DFT results

- AgCN (silver(I) cyanide) (space group R3m, #160), (11-20) biaxial strain, ε = +0.5%: mTASK calculated band gap 4.8 eV
- Co3MnPt2 (space group C2/m, #12): r2SCAN meta-GGA calculated band gap 0.0 eV
- Cs2CuI6Ir (space group Fm-3m, #225): HSE03 calculated band gap 0.6 eV
- CaGeO8Te2 (space group R-3m, #166): SCAN (remark: doubtful: it includes the strain energy of another functional's geometry) energy of formation -1.3 eV per atom
- Mg3O8Si2Sn (space group C2/m, #12), (100) biaxial strain, ε = -2%: PBEsol+D3 calculated smallest direct gap 2.432 eV
- ordered Hf0.5Ti1.5P (space group I4mm, #107): AM05 density of states within about 0.2 eV of the Fermi level 0.550 states/eV per atom
- CaSrZn2Sn2 (space group P-3m1): PET-OMat-S (machine-learned potential) bulk modulus 39 GPa
- C6H8Cl6Cu2N4 (space group P-1, #2), (001) biaxial strain, ε = -1.6%: r2SCAN+D3(BJ) (remark: not the ground state; doubtful) mean electron mass 2.89 electron masses